Calculated properties

At the HSE06 level, C10H18BF3NO3PS in P-1, No. 2 shows a theoretical VBM–CBM gap of 4.4 eV.
According to r2SCAN+rVV10, Br9Cs3Na2Pu in P-3m1, No. 164 has a dNN(Na–Br) of 2.74 Å, a dNN(Pu–Br) of 2.75 Å and a dNN(Cs–Br) of 3.63 Å.
At the r²SCAN level, Al2Na2S6Zr in C2/m, No. 12 shows a theoretical VBM–CBM gap of 1.9 eV.
According to r²SCAN, AlMgPd in Pnma, No. 62 has a N(EF) of 0.32 per eV per atom.
At the r2SCAN+rVV10 level, PdS2V in Ibam, No. 72 shows a net spin moment of 0.0 μ_B/atom.
According to r2SCAN+rVV10, C12H12CoN2O6V2 in P-1 has a B/G of 1.81, a speed of sound (longitudinal) of 4.22 km/s, a transverse speed of sound of 2.38 km/s, a Debye velocity of 2.65 km/s, a θ_Debye of 362 K and a minimum lattice thermal conductivity κ_min of 1.1 W m⁻¹ K⁻¹.
At the r²SCAN level, AlGa3Pd2Sc2 in Cm, No. 8 shows a dNN(Pd–Al) of 2.52 Å, a dNN(Pd–Ga) of 2.54 Å and a dNN(Sc–Pd) of 2.77 Å.
At the r²SCAN level, CrSbSe2 in R-3m, No. 166 shows a ρλ product along the least favorable axis of 242 ×10⁻¹⁶ Ω m².
At the r²SCAN level, B24ScZr in R-3m, No. 166 (remark: metallic, and in good metals electrons carry most of the heat) shows a B/G of 1.10, a speed of sound (longitudinal) of 12.6 km/s, a transverse speed of sound of 8.05 km/s, a Debye velocity of 8.84 km/s, a θ_Debye of 1328 K and a minimum lattice thermal conductivity κ_min of 4.1 W m⁻¹ K⁻¹.
According to r²SCAN, Al4ScTa in F-43m, No. 216 has a plasma frequency of 1.05 eV, an RMS Fermi velocity of 2.99 ×10⁵ m/s and a ρ0 × λ of 178 ×10⁻¹⁶ Ω m².
According to r²SCAN, NaSrNb2O6F in I-4m2 has a formation energy from the elements of -3.1 eV/atom.
According to r2SCAN+rVV10, BiCa3P in P2/m, No. 10 has a Re εr at 633 nm wavelength of 14 and an imaginary part of the dielectric function at 633 nm of 5.9.
At the r2SCAN+rVV10 shifted to the HSE06 gap level, Br7OsTl3 in P1, No. 1 shows a long-wavelength refractive index of 2.42, a high-frequency dielectric constant of 5.85, a n(589 nm) of 2.67, a static electronic birefringence of 0.295, a Δn at 589 nm of 0.605 and an energy at which direct absorption first reaches 1 per micrometre of 1.36 eV.
At the r²SCAN level, Ag2SbAsSe4 in Imma shows a dNN(As–Se) of 2.77 Å, a dNN(Ag–Se) of 2.79 Å and a dNN(Sb–Se) of 2.86 Å.
According to r2SCAN+rVV10 shifted to the HSE06 gap, AgCaSeTe2Y in Cmcm, No. 63 has a long-wavelength refractive index of 2.88, a high-frequency dielectric constant of 8.30, a n(589 nm) of 3.37, a static electronic birefringence of 0.139, a Δn at 589 nm of 0.390 and an energy at which direct absorption first reaches 1 per micrometre of 1.99 eV.
According to r²SCAN, Al2AuCaZn in I4mm, No. 107 has a magnitude of CQ(Zn) of 4.85 MHz, a highest NQR transition frequency for Zn of 1.46 MHz, a Vzz(Al) of -0.57 ×10²¹ V/m², an Al quadrupolar asymmetry parameter ηQ of 0.32, a magnitude of CQ(Al) of 2.02 MHz and a highest NQR transition frequency for Al of 0.595 MHz.
At the r²SCAN level, Ag3TeS in P-1 shows an elastic stiffness constant C24 of -1.3 GPa, an elastic stiffness constant C25 of -2.3 GPa, an elastic stiffness constant C26 of 8.7 GPa, an elastic stiffness constant C34 of -0.9 GPa, an elastic stiffness constant C35 of -3.2 GPa and an elastic stiffness constant C36 of 6.7 GPa.
At the r²SCAN level, CuFePd6 in P4/mmm, No. 123 shows a mean Bader charge on iron atoms of 0.87 e, a mean Bader charge on palladium atoms of -0.19 e and a mean Bader charge on copper atoms of 0.28 e.
At the r²SCAN level, HfNiSi3 in Cmmm shows a theoretical energy gap including spin-orbit interaction of 0.00 eV.
According to r2SCAN+U+rVV10, BiClCu3O8Se2 in Pmmn, No. 59 has a ΔE_hull of 0.0 meV per atom, a theoretical density of 5.48 g/cm3 and a heat of formation with spin-orbit effects included of -0.969 eV/atom. In the lab, it shows a density of 5.42 g/cm³ (francisite, calculated from X-ray cell).
According to r2SCAN+rVV10, C8H8N2 in P212121 has a mean Bader charge on carbon atoms of 0.10 e, a mean Bader charge on hydrogen atoms of 0.11 e and a mean Bader charge on nitrogen atoms of -0.83 e.
According to r²SCAN, NbSnTa3 in C2/c, No. 15 has a plasma frequency of 2.63 eV, an RMS Fermi velocity of 2.52 ×10⁵ m/s, a ρ0 × λ of 19.5 ×10⁻¹⁶ Ω m², a plasma frequency along the direction where it is lowest of 2.28 eV, a maximum plasma frequency of 2.91 eV and a ρ0λ along the best axis of 15.8 ×10⁻¹⁶ Ω m².
At the HSE06 level, C15H10ClFO in P-1, No. 2 shows a theoretical lowest direct bandgap of 2.95 eV and a theoretical energy gap including spin-orbit interaction of 2.95 eV.
At the r²SCAN level, the Mössbauer hyperfine parameters of 119Sn in Au3Pd4Sn in I4/mmm, No. 139 shows a Sn IS vs. CaSnO3 or SnO2 of 1.59 mm/s, an electric quadrupole splitting at the tin nucleus of 0.57 mm/s, a Vzz(Sn) of -6.85 ×10²¹ V/m² and a Sn quadrupolar asymmetry parameter ηQ of 0.00.